According to HSE06, trigonal MgYIr2Ga2 intermetallic [P-3m1] (under biaxial strain of +1% in the (0001) plane) (remark: without LO-TO splitting) has a highest Γ-point phonon frequency of 301 1/cm. At the MACE-MPA-0 (machine-learned potential) level, A15 V3Si [Pm-3n] (-0.8% uniaxial strain along [111]) (remark: without LO-TO splitting) shows a highest Γ-point phonon frequency of 310 1/cm. At the PBEsol level, tetragonal francium gallium oxide (FrGaO2) [I-42d] (under biaxial strain of -2.4% in the (001) plane) (remark: without LO-TO splitting) shows a highest Γ-point phonon frequency of 801 1/cm. At the HSE06 level, Ti3ZnAl2 [P4/mmm] (remark: without LO-TO splitting) shows a highest Γ-point phonon frequency of 308 1/cm.